According to a thermal average over PBEsol's bands (fitted to HSE06's), AlGaIn₂Se₄ in P3m1 (carriers: electrons) has an electron conductivity effective mass (HSE06) of 0.180 mₑ.
According to a thermal average over PBEsol's bands (fitted to HSE06's), r-BS in R-3m (carriers: electrons) (remark: not converged) has an electron conductivity effective mass (HSE06) of 0.900 mₑ.
At the a thermal average over PBEsol's bands (fitted to HSE06's) level, ZnGa2GeAs4 in I-42m (carriers: both) shows an electron conductivity effective mass (HSE06) of 0.095 mₑ.
At the a thermal average over PBEsol's bands (fitted to HSE06's) level, CdSe₄Zn₃ in P6₃mc (carriers: electrons) shows an electron conductivity effective mass (HSE06) of 0.140 mₑ.
According to a thermal average over PBEsol's bands (fitted to HSE06's, with spin-orbit coupling), c-AsB (carriers: electrons) has an electron conductivity effective mass (HSE06) of 0.293 mₑ.
At the a thermal average over PBEsol's bands (fitted to HSE06's, with spin-orbit coupling) level, BBe₂CuS₄ in I4̄ (carriers: electrons) shows an electron conductivity effective mass (HSE06) of 0.632 mₑ.
According to a thermal average over PBEsol's bands (fitted to HSE06's), Te₂TlY in R3̄m (carriers: electrons) has an electron conductivity effective mass (HSE06) of 0.857 mₑ.
At the a thermal average over PBEsol's bands (fitted to HSE06's, with spin-orbit coupling) level, H₄K₂Pt in P4/mmm (carriers: electrons) shows an electron conductivity effective mass (HSE06) of 0.322 mₑ.
According to a thermal average over PBEsol's bands (fitted to HSE06's, with spin-orbit coupling), Ba₂SeSn₄Te₅ in P3̄m1 (carriers: both) has an electron conductivity effective mass (HSE06) of 0.201 mₑ and a conductivity effective mass of holes from the HSE06 band structure of 0.198 mₑ.
According to a thermal average over PBEsol's bands (fitted to HSE06's), stishovite (O₂Si) in P4₂/mnm (carriers: electrons) has an electron conductivity effective mass (HSE06) of 0.447 mₑ.
According to a thermal average over PBEsol's bands (fitted to HSE06's), SrSnN2 in R-3m (carriers: electrons) has an electron conductivity effective mass (HSE06) of 0.186 mₑ.
At the a thermal average over PBEsol's bands (fitted to HSE06's) level, HoKS₂ in R3̄m (carriers: electrons) shows an electron conductivity effective mass (HSE06) of 0.546 mₑ.
According to a thermal average over PBEsol's bands (fitted to HSE06's, with spin-orbit coupling), Al₃As₃CdSe in R3m (carriers: electrons) has an electron conductivity effective mass (HSE06) of 0.259 mₑ.
At the a thermal average over PBEsol's bands (fitted to HSE06's) level, 3C-SiC in F-43m shows an electron conductivity effective mass (HSE06) of 0.290 mₑ.
According to a thermal average over PBEsol's bands (fitted to HSE06's), Zn2BeSe3 in Cmc21 (carriers: electrons) has an electron conductivity effective mass (HSE06) of 0.185 mₑ.
At the a thermal average over PBEsol's bands (fitted to HSE06's) level, AgInSe₄Zn₂ in I4̄2m (carriers: electrons) shows an electron conductivity effective mass (HSE06) of 0.128 mₑ.
According to a thermal average over PBEsol's bands (fitted to HSE06's, with spin-orbit coupling), KSnSb in P63mc (carriers: electrons) has an electron conductivity effective mass (HSE06) of 0.255 mₑ.
At the a thermal average over PBEsol's bands (fitted to HSE06's) level, tsumgallite (GaHO₂) (carriers: electrons) shows an electron conductivity effective mass (HSE06) of 0.322 mₑ.
According to a thermal average over PBEsol's bands (fitted to HSE06's), luzonite AlAs₄Ga₃ in P4̄3m has an electron conductivity effective mass (HSE06) of 0.100 mₑ.
According to a thermal average over PBEsol's bands (fitted to HSE06's, with spin-orbit coupling), Bi₂O₂S in Pnnm has an electron conductivity effective mass (HSE06) of 0.244 mₑ and a conductivity effective mass of holes from the HSE06 band structure of 0.960 mₑ.
According to a thermal average over PBEsol's bands (fitted to HSE06's), lithium niobate-type GeO₃Zn (carriers: electrons) has an electron conductivity effective mass (HSE06) of 0.275 mₑ.
According to a thermal average over PBEsol's bands (fitted to HSE06's), Zn2AlSbS2 in Cmc21 (carriers: electrons) has an electron conductivity effective mass (HSE06) of 0.184 mₑ.
At the a thermal average over PBEsol's bands (fitted to HSE06's) level, MgGa2SnN4 in I-42m shows an electron conductivity effective mass (HSE06) of 0.192 mₑ.
According to a thermal average over PBEsol's bands (fitted to HSE06's), H₅OsTm in Cmcm has an electron conductivity effective mass (HSE06) of 0.662 mₑ.
At the a thermal average over PBEsol's bands (fitted to HSE06's) level, BiCaO₆Sb in P312 (carriers: electrons) shows an electron conductivity effective mass (HSE06) of 0.464 mₑ.
At the a thermal average over PBEsol's bands (fitted to HSE06's) level, chalcopyrite CuAlS2 in I-42d (carriers: electrons) shows an electron conductivity effective mass (HSE06) of 0.276 mₑ.
According to a thermal average over PBEsol's bands (fitted to HSE06's, with spin-orbit coupling), 2H-MoSe₂ (carriers: electrons) has an electron conductivity effective mass (HSE06) of 0.674 mₑ.
At the a thermal average over PBEsol's bands (fitted to HSE06's, with spin-orbit coupling) level, WSe2 in P-6m2 (carriers: electrons) shows an electron conductivity effective mass (HSE06) of 0.488 mₑ.
According to a thermal average over PBEsol's bands (fitted to HSE06's), CdSSeZn in R3m has an electron conductivity effective mass (HSE06) of 0.167 mₑ.
According to a thermal average over PBEsol's bands (fitted to HSE06's), GeO₆Zn₄ in P3 (carriers: electrons) has an electron conductivity effective mass (HSE06) of 0.314 mₑ.
According to a thermal average over PBEsol's bands (fitted to HSE06's), AlTe in P3̄m1 (carriers: electrons) has an electron conductivity effective mass (HSE06) of 0.413 mₑ.
According to a thermal average over PBEsol's bands (fitted to HSE06's), chalcopyrite CuGaS₂ in I4̄2d (carriers: both) has an electron conductivity effective mass (HSE06) of 0.211 mₑ.